DFT results

When Cd2Be2SSe3 (P3m1) is calculated with PBEsol, the cell volume per atom is 21.4 Å^3/atom.